Sr2Y3Te6 in C2/m by r2SCAN+rVV10 => G 25 GPa, Young's modulus 61 GPa